Simulation summary

| Crystal | System | Functional | Remark | Shift of the onset of the O K-edge absorption (relative to the same atom without the defect) [eV] | Shift of the centroid of the O K-edge absorption (relative to the same atom without the defect) [eV] |
|---|---|---|---|---|---|
| amorphous InZnO_x (In/Zn = 1/2) | O atom (of a hydroxyl; neighbours In at 2.17 Å (which has 5 O), In at 2.33 Å (6 O), In at 2.34 Å (5 O); H at 0.970 Å; 0.97 Å from the defect) at interstitial H (charge +1; as a hydroxyl; nearest metals In at 2.5 Å, In at 2.5 Å, In at 2.6 Å, In at 2.7 Å and In at 3.5 Å) | LAK with a full core hole on r2SCAN geometries | such values missed their lab check; a learned potential made the glass; includes a lasting rearrangement of the glass | 2.34 | 0.76 |
| amorphous In-Ga-Zn oxide (In:Ga:Zn = 3:2:1) | O atom (of a hydroxyl; neighbours In at 2.16 Å (which has 6 O), In at 2.30 Å (5 O), In at 2.37 Å (6 O); H at 0.979 Å; 0.98 Å from the defect) at interstitial H (charge +1; as a hydroxyl; nearest metals In at 2.5 Å, In at 2.5 Å, In at 2.6 Å, In at 3.1 Å and Ga at 3.3 Å) | r2SCAN with a full core hole | such values missed their lab check; a learned potential made the glass | 2.02 | 1.03 |
| underdense amorphous InGaZnO₄ of density 4.75 g/cm³ | O atom (neighbours Zn at 1.98 Å (which has 4 O), In at 2.10 Å (4 O), Zn at 2.11 Å (4 O), In at 2.17 Å (5 O); 2.49 Å from the defect) at an O vacancy (charge +2; the missing O was bonded to 1 In, 1 Ga and 1 Zn; nearest metals Ga at 2.1 Å, In at 2.5 Å, Zn at 2.5 Å, In at 3.3 Å and Ga at 3.4 Å) | r2SCAN with half a core hole | such values missed their lab check; a learned potential made the glass | -0.10 | -0.44 |
| amorphous InZnO_x (In/Zn = 1/1) | O atom (neighbours Zn at 1.99 Å (which has 4 O), In at 2.13 Å (5 O), In at 2.14 Å (5 O), In at 2.15 Å (5 O); 2.81 Å from the defect) at an O vacancy (charge +2; the missing O was bonded to 3 In and 1 Zn; nearest metals In at 2.0 Å, Zn at 2.2 Å, In at 2.4 Å, In at 2.5 Å and In at 3.5 Å) | r2SCAN with a full core hole | such values missed their lab check; a learned potential made the glass | -0.14 | -0.01 |